DFT results

a-In–Ga–Zn–O with cation ratio In:Ga:Zn = 1:4:1, O atom (bonded to 1 In, 2 Ga and 1 Zn at 1.84 to 2.24 Å), quenched sample no. 4, free of defects by r²SCAN (remark: such values missed their lab check; a learned potential made the glass) → ¹⁷O quadrupole coupling C_Q (eQV_zz/h) 3.04 MHz, asymmetry parameter of the nuclear quadrupole interaction 0.62
amorphous indium gallium oxide with an atomic In:Ga ratio of 1:5, O atom (bonded to 1 In and 2 Ga at 1.83 to 2.14 Å), quenched sample no. 4, free of defects by r²SCAN (remark: such values missed their lab check; a learned potential made the glass) → ¹⁷O quadrupole coupling C_Q (eQV_zz/h) 3.95 MHz, asymmetry parameter of the nuclear quadrupole interaction 0.68
amorphous gallium zinc oxide with an atomic Ga:Zn ratio of 5:1, O atom (bonded to 3 Ga; 3.01 Å from the defect) at an O vacancy (charge 0; the missing O was bonded to 2 Ga and 1 Zn; nearest metals Ga at 1.6 Å, Ga at 1.6 Å, Zn at 2.3 Å, Ga at 2.9 Å and Ga at 3.2 Å) by HSE06 on r2SCAN geometries (remark: such values missed their lab check; a learned potential made the glass) → ¹⁷O quadrupole coupling C_Q (eQV_zz/h) 5.59 MHz
amorphous In-Ga oxide (In:Ga = 2:1), O atom (neighbours Ga at 1.93 Å (which has 6 O), Ga at 2.02 Å (5 O), In at 2.22 Å (6 O), In at 2.23 Å (6 O); 3.0 Å from the defect) at an O vacancy (charge +2; the missing O was bonded to 2 In and 1 Ga; nearest metals Ga at 2.0 Å, In at 2.2 Å, In at 2.6 Å, In at 3.0 Å and Ga at 3.4 Å) by r²SCAN (remark: such values missed their lab check; a learned potential made the glass; the sign means little, as η is near 1) → ¹⁷O quadrupole coupling C_Q (eQV_zz/h) 2.19 MHz, asymmetry parameter of the nuclear quadrupole interaction 0.91
amorphous gallium zinc oxide with an atomic Ga:Zn ratio of 2:1, O atom (of a hydroxyl; neighbours Ga at 1.93 Å (which has 5 O), Ga at 2.09 Å (4 O); H at 0.973 Å; 0.97 Å from the defect) at interstitial H (charge -1; as a hydroxyl; nearest metals Ga at 2.4 Å, Ga at 2.5 Å, Ga at 2.6 Å, Ga at 2.8 Å and Zn at 3.0 Å) by HSE06 on r2SCAN geometries (remark: such values missed their lab check; a learned potential made the glass; metals trap two of the electrons; includes a lasting rearrangement of the glass) → ¹⁷O quadrupole coupling C_Q (eQV_zz/h) -5.72 MHz, asymmetry parameter of the nuclear quadrupole interaction 0.46
amorphous Ga-Zn oxide (Ga:Zn = 1:1), O atom (bonded to 1 Ga and 2 Zn; 2.93 Å from the defect) at an O vacancy holding one H (charge +1; as H on metal; the missing O was bonded to 1 Ga and 2 Zn; nearest metals Zn at 2.0 Å, Ga at 2.1 Å, Zn at 2.3 Å, Ga at 2.9 Å and Ga at 3.2 Å) by LAK on r2SCAN geometries (remark: such values missed their lab check; a learned potential made the glass) → ¹⁷O quadrupole coupling C_Q (eQV_zz/h) 4.88 MHz
amorphous indium zinc oxide with an atomic In:Zn ratio of 1:2, O atom (bonded to 3 In and 1 Zn; 2.43 Å from the defect) at an O vacancy with one H 2.9 Å away (charge -1; as H on metal; the missing O was bonded to 1 In and 3 Zn; the metals nearest to the vacant site are Zn at 1.5 Å, Zn at 1.6 Å, Zn at 1.9 Å, In at 2.7 Å and In at 2.9 Å) by r²SCAN (remark: such values missed their lab check; a learned potential made the glass; metals trap two of the electrons, and in HSE06 such forms are almost never as stable as charge +1; the sign means little, as η is near 1) → ¹⁷O quadrupole coupling C_Q (eQV_zz/h) -1.59 MHz, asymmetry parameter of the nuclear quadrupole interaction 0.93
a-In–Ga–Zn–O with cation ratio In:Ga:Zn = 1:3:6, O atom (bonded to 1 Ga and 2 Zn; 2.90 Å from the defect) at interstitial H (charge +1; as a hydroxyl; nearest metals Zn at 2.3 Å, Ga at 2.5 Å, Ga at 2.6 Å, Zn at 2.7 Å and Ga at 3.1 Å) by HSE06 on r2SCAN geometries (remark: such values missed their lab check; a learned potential made the glass) → ¹⁷O quadrupole coupling C_Q (eQV_zz/h) 4.77 MHz
amorphous In-Zn oxide (In:Zn = 5:1), O atom (bonded to 1 In and 3 Zn; 3.27 Å from the defect) at an O vacancy (charge 0; the missing O was bonded to 3 In and 1 Zn; nearest metals In at 2.0 Å, In at 2.2 Å, In at 2.5 Å, Zn at 3.3 Å and In at 3.5 Å) by HSE06 on r2SCAN geometries (remark: such values missed their lab check; a learned potential made the glass; it may ionize in a larger cell) → ¹⁷O quadrupole coupling C_Q (eQV_zz/h) 2.99 MHz
amorphous indium gallium oxide with an atomic In:Ga ratio of 1:2, O atom (bonded to 1 In and 2 Ga; 2.33 Å from the defect) at interstitial H (charge -1; as H on metal; nearest metals Ga at 1.7 Å, In at 1.9 Å, In at 2.4 Å, Ga at 2.9 Å and Ga at 3.4 Å) by r²SCAN (remark: such values missed their lab check; a learned potential made the glass; usually not the lowest form at this charge) → ¹⁷O quadrupole coupling C_Q (eQV_zz/h) 5.29 MHz, asymmetry parameter of the nuclear quadrupole interaction 0.41
amorphous indium gallium oxide with an atomic In:Ga ratio of 3:1, O atom (bonded to 4 In; 2.80 Å from the defect) at an O vacancy holding one H (charge +1; as H on metal; the missing O was bonded to 3 In and 1 Ga; nearest metals In at 2.1 Å, Ga at 2.2 Å, In at 2.2 Å, In at 2.5 Å and In at 3.4 Å) by LAK on r2SCAN geometries (remark: such values missed their lab check; a learned potential made the glass) → ¹⁷O quadrupole coupling C_Q (eQV_zz/h) 2.15 MHz
amorphous indium gallium oxide with an atomic In:Ga ratio of 1:1, O atom (bonded to 3 In and 1 Ga; 3.83 Å from the defect) at two interstitial H from a split H2 (charge 0; as one H on metal and a hydroxyl; the metals nearest to either H are In at 1.8 Å, Ga at 2.3 Å, In at 2.7 Å, In at 2.7 Å and In at 2.8 Å) by r²SCAN (remark: such values missed their lab check; a learned potential made the glass) → ¹⁷O quadrupole coupling C_Q (eQV_zz/h) -2.55 MHz, asymmetry parameter of the nuclear quadrupole interaction 0.76
a-InGaZnO4 obtained at a quenching rate of 270 K ps⁻¹, O atom (bonded to 1 Ga and 3 Zn; 3.16 Å from the defect) at interstitial H (charge +1; as a hydroxyl; nearest metals Zn at 2.3 Å, Zn at 2.6 Å, In at 2.7 Å, Ga at 2.7 Å and Zn at 2.7 Å) by LAK on r2SCAN geometries (remark: such values missed their lab check; a learned potential made the glass) → ¹⁷O quadrupole coupling C_Q (eQV_zz/h) -2.37 MHz
non-crystalline Ga2O3, O atom (bonded to 3 Ga; 2.48 Å from the defect) at an O vacancy (charge +2; the missing O was bonded to 3 Ga; nearest metals Ga at 2.1 Å, Ga at 2.1 Å, Ga at 2.2 Å, Ga at 3.1 Å and Ga at 3.1 Å) by r²SCAN (remark: such values missed their lab check; a learned potential made the glass) → ¹⁷O quadrupole coupling C_Q (eQV_zz/h) 5.83 MHz, asymmetry parameter of the nuclear quadrupole interaction 0.82
a-In–Ga–Zn–O with cation ratio In:Ga:Zn = 10:1:1, O atom (bonded to 3 In at 2.06 to 2.10 Å), quenched sample no. 7, free of defects by r²SCAN (remark: such values missed their lab check; a learned potential made the glass) → ¹⁷O quadrupole coupling C_Q (eQV_zz/h) 4.64 MHz, asymmetry parameter of the nuclear quadrupole interaction 0.87
a-In–Ga–Zn–O with cation ratio In:Ga:Zn = 3:1:1, O atom (bonded to 3 In; 3.61 Å from the defect) at interstitial H (charge +1; as a hydroxyl; nearest metals In at 2.6 Å, Ga at 2.7 Å, In at 2.7 Å, In at 2.9 Å and In at 3.0 Å) by LAK on r2SCAN geometries (remark: such values missed their lab check; a learned potential made the glass) → ¹⁷O quadrupole coupling C_Q (eQV_zz/h) 5.13 MHz
amorphous indium zinc oxide with an atomic In:Zn ratio of 2:1, O atom (bonded to 3 In and 1 Zn; 2.35 Å from the defect) at an O vacancy (charge +2; the missing O was bonded to 3 In and 1 Zn; nearest metals Zn at 2.1 Å, In at 2.4 Å, In at 2.5 Å, In at 3.0 Å and Zn at 3.7 Å) by LAK on r2SCAN geometries (remark: such values missed their lab check; a learned potential made the glass; includes a lasting rearrangement of the glass; the sign means little, as η is near 1) → ¹⁷O quadrupole coupling C_Q (eQV_zz/h) -2.37 MHz
a-In–Ga–Zn–O with cation ratio In:Ga:Zn = 2:3:1, O atom (neighbours Ga at 1.96 Å (which has 5 O), Zn at 2.06 Å (5 O), In at 2.11 Å (5 O), In at 2.32 Å (5 O); 2.42 Å from the defect) at an O vacancy (charge +2; the missing O was bonded to 2 In, 1 Ga and 1 Zn; nearest metals In at 2.1 Å, Ga at 2.2 Å, In at 2.3 Å, Zn at 2.6 Å and In at 3.2 Å) by r²SCAN (remark: such values missed their lab check; a learned potential made the glass; the sign means little, as η is near 1) → ¹⁷O quadrupole coupling C_Q (eQV_zz/h) 2.23 MHz, asymmetry parameter of the nuclear quadrupole interaction 0.86
amorphous gallium zinc oxide with an atomic Ga:Zn ratio of 1:5, O atom (bonded to 4 Zn at 1.96 to 2.05 Å) (the higher in coupling of 2 such), quenched sample no. 6, free of defects by r²SCAN (remark: such values missed their lab check; a learned potential made the glass) → ¹⁷O quadrupole coupling C_Q (eQV_zz/h) -2.00 MHz, asymmetry parameter of the nuclear quadrupole interaction 0.78
a-In–Ga–Zn–O with cation ratio In:Ga:Zn = 2:1:3, O atom (bonded to 2 In and 2 Zn; 3.34 Å from the defect) at an O vacancy holding two H (charge +2; as one H on metal and a hydroxyl; the missing O was bonded to 4 In; nearest metals In at 2.2 Å, In at 2.2 Å, In at 2.5 Å, Zn at 3.0 Å and In at 3.1 Å) by r²SCAN (remark: such values missed their lab check; a learned potential made the glass; includes a lasting rearrangement of the glass) → ¹⁷O quadrupole coupling C_Q (eQV_zz/h) 3.53 MHz, asymmetry parameter of the nuclear quadrupole interaction 0.43